First-principles data

Compound  Case  Method  Remark  Result
amorphous In-Ga oxide (In:Ga = 2:1)  O atom (bonded to 3 In; 3.66 Å from the defect) at interstitial H (charge +1; as a hydroxyl; nearest metals In at 2.6 Å, In at 2.8 Å, In at 2.8 Å, Ga at 3.3 Å and In at 3.6 Å)  DFT (r2SCAN)  such values missed their lab check; a learned potential made the glass; the sign means little, as η is near 1  quadrupole coupling C_Q of ¹⁷O 3.21 MHz; field-gradient asymmetry η 0.92
amorphous In-Ga-O with In:Ga = 1:5  O atom (bonded to 3 Ga; 3.23 Å from the defect) at an O vacancy (charge 0; the missing O was bonded to 3 Ga; nearest metals Ga at 1.4 Å, Ga at 1.6 Å, Ga at 2.8 Å, Ga at 3.2 Å and Ga at 3.4 Å)  HSE06 on r²SCAN geometries  such values missed their lab check; a learned potential made the glass  quadrupole coupling C_Q of ¹⁷O 4.62 MHz
InGaZnO$_{4}$ in the amorphous phase  O atom (bonded to 2 Ga and 2 Zn; 3.93 Å from the defect) at interstitial H (charge +1; as a hydroxyl; nearest metals In at 2.5 Å, Zn at 2.5 Å, Zn at 2.5 Å, Ga at 2.8 Å and Zn at 3.1 Å)  LAK on r²SCAN geometries  such values missed their lab check; a learned potential made the glass  quadrupole coupling C_Q of ¹⁷O 3.70 MHz
amorphous InGaZnO_x (In/Ga/Zn molar ratio 1/4/1)  O atom (bonded to 1 Ga and 2 Zn; 3.16 Å from the defect) at an O vacancy holding two H (charge 0; as two H on metals; the missing O was bonded to 3 Ga and 1 Zn; nearest metals Ga at 1.7 Å, Ga at 2.0 Å, Ga at 2.4 Å, Zn at 2.7 Å and Ga at 3.5 Å)  DFT (r2SCAN)  such values missed their lab check; a learned potential made the glass  quadrupole coupling C_Q of ¹⁷O 4.53 MHz; field-gradient asymmetry η 0.43
amorphous In-Zn-O with In:Zn = 2:1  O atom (bonded to 4 In; to 3 In without the defect; 2.80 Å from the defect) at an O vacancy with one H 2.8 Å away (charge -1; as H on metal; the missing O was bonded to 3 In; the metals nearest to the vacant site are In at 1.4 Å, Zn at 2.0 Å, Zn at 2.4 Å, In at 2.5 Å and Zn at 3.2 Å)  HSE06 on r²SCAN geometries  such values missed their lab check; a learned potential made the glass; the structure isn't a minimum in HSE06; it may ionize in a larger cell; metals trap two of the electrons, and in HSE06 such forms are almost never as stable as charge +1  quadrupole coupling C_Q of ¹⁷O 3.35 MHz
amorphous In-Ga-O with In:Ga = 1:2  O atom (bonded to 2 In and 2 Ga; 3.61 Å from the defect) at interstitial H (charge +1; as a hydroxyl; nearest metals Ga at 2.5 Å, In at 2.6 Å, Ga at 2.6 Å, In at 2.7 Å and In at 2.9 Å)  DFT (r2SCAN)  such values missed their lab check; a learned potential made the glass  quadrupole coupling C_Q of ¹⁷O 3.72 MHz; field-gradient asymmetry η 0.42
amorphous In-Ga-O with In:Ga = 3:1  O atom (bonded to 3 In and 1 Ga; 3.42 Å from the defect) at an O vacancy (charge 0; the missing O was bonded to 4 In; nearest metals In at 1.8 Å, In at 2.0 Å, In at 2.4 Å, In at 2.6 Å and In at 3.3 Å)  DFT (r2SCAN)  such values missed their lab check; a learned potential made the glass; it may ionize in a larger cell; the sign means little, as η is near 1  quadrupole coupling C_Q of ¹⁷O 1.43 MHz; field-gradient asymmetry η 0.92
amorphous InGaZnO_x (In/Ga/Zn molar ratio 2/1/3)  O atom (neighbours Ga at 1.84 Å (which has 4 O), Zn at 2.13 Å (4 O), In at 2.24 Å (5 O), In at 2.57 Å (6 O); 2.79 Å from the defect) at an O vacancy holding one H (charge +1; as H on metal; the missing O was bonded to 1 Ga and 3 Zn; nearest metals Zn at 1.8 Å, Zn at 2.0 Å, Zn at 2.3 Å, Ga at 2.9 Å and Zn at 3.4 Å)  LAK on r²SCAN geometries  such values missed their lab check; a learned potential made the glass  quadrupole coupling C_Q of ¹⁷O 4.45 MHz; field-gradient asymmetry η 0.73
amorphous Ga-Zn oxide (Ga:Zn = 1:1)  O atom (bonded to 2 Ga and 2 Zn; 2.60 Å from the defect) at an O vacancy with one H 2.2 Å away (charge -1; as H on metal; the missing O was bonded to 1 Ga and 3 Zn; the metals nearest to the vacant site are Zn at 1.5 Å, Zn at 1.9 Å, Zn at 2.1 Å, Ga at 2.3 Å and Ga at 3.4 Å)  DFT (r2SCAN)  such values missed their lab check; a learned potential made the glass; the structure isn't a minimum in HSE06; metals trap two of the electrons  quadrupole coupling C_Q of ¹⁷O -2.36 MHz; field-gradient asymmetry η 0.83
amorphous In-Ga-Zn oxide (In:Ga:Zn = 1:2:1)  O atom (bonded to 2 Ga and 1 Zn at 1.83 to 1.95 Å), defect-free, quenched sample 5  LAK on r²SCAN geometries  such values missed their lab check; a learned potential made the glass  quadrupole coupling C_Q of ¹⁷O 4.42 MHz
amorphous Ga-Zn oxide (Ga:Zn = 2:1)  O atom (bonded to 2 Ga and 1 Zn; 3.32 Å from the defect) at interstitial H (charge -1; as H on metal; nearest metals Ga at 1.6 Å, Ga at 2.5 Å, Zn at 2.6 Å, Ga at 2.9 Å and Ga at 3.1 Å)  DFT (r2SCAN)  such values missed their lab check; a learned potential made the glass; usually not the lowest form at this charge  quadrupole coupling C_Q of ¹⁷O 5.56 MHz; field-gradient asymmetry η 0.35
amorphous InGaZnO_x (In/Ga/Zn molar ratio 1/3/2)  O atom (bonded to 1 Ga and 3 Zn; to 4 Zn without the defect; 3.61 Å from the defect) at interstitial H (charge -1; as a hydroxyl; nearest metals Zn at 2.7 Å, Ga at 2.7 Å, Ga at 2.9 Å, In at 2.9 Å and Ga at 3.2 Å)  LAK on r²SCAN geometries  such values missed their lab check; a learned potential made the glass; metals trap two of the electrons, and in HSE06 such forms are almost never as stable as charge +1  quadrupole coupling C_Q of ¹⁷O 4.56 MHz
amorphous InGaZnO_x (In/Ga/Zn molar ratio 1/1/2)  O atom (bonded to 1 In, 1 Ga and 1 Zn; 3.48 Å from the defect) at interstitial H (charge +1; as a hydroxyl; nearest metals In at 2.7 Å, In at 2.8 Å, Zn at 2.9 Å, Zn at 2.9 Å and Ga at 3.1 Å)  HSE06 on r²SCAN geometries  such values missed their lab check; a learned potential made the glass  quadrupole coupling C_Q of ¹⁷O 5.75 MHz
amorphous In-Zn-O with In:Zn = 1:2  O atom (bonded to 2 In and 2 Zn; 3.28 Å from the defect) at an O vacancy (charge 0; the missing O was bonded to 2 In and 1 Zn; nearest metals In at 1.6 Å, Zn at 1.6 Å, In at 2.1 Å, Zn at 2.9 Å and Zn at 3.2 Å)  DFT (r2SCAN)  such values missed their lab check; a learned potential made the glass  quadrupole coupling C_Q of ¹⁷O -3.28 MHz; field-gradient asymmetry η 0.32
amorphous InGaZnO_x (In/Ga/Zn molar ratio 3/2/1)  O atom (bonded to 2 In and 1 Ga; 2.78 Å from the defect) at an O vacancy holding one H (charge +1; as H on metal; the missing O was bonded to 1 In and 2 Ga; nearest metals Ga at 1.7 Å, Ga at 2.1 Å, In at 2.5 Å, Ga at 3.0 Å and Zn at 3.6 Å)  DFT (r2SCAN)  such values missed their lab check; a learned potential made the glass  quadrupole coupling C_Q of ¹⁷O 5.55 MHz; field-gradient asymmetry η 0.44
Ga$_{2}$O$_{3}$ in the amorphous phase  O atom (bonded to 3 Ga; 2.72 Å from the defect) at interstitial H (charge +1; as a hydroxyl; nearest metals Ga at 2.4 Å, Ga at 2.5 Å, Ga at 2.8 Å, Ga at 3.0 Å and Ga at 3.1 Å)  LAK on r²SCAN geometries  such values missed their lab check; a learned potential made the glass; includes a lasting rearrangement of the glass  quadrupole coupling C_Q of ¹⁷O 4.87 MHz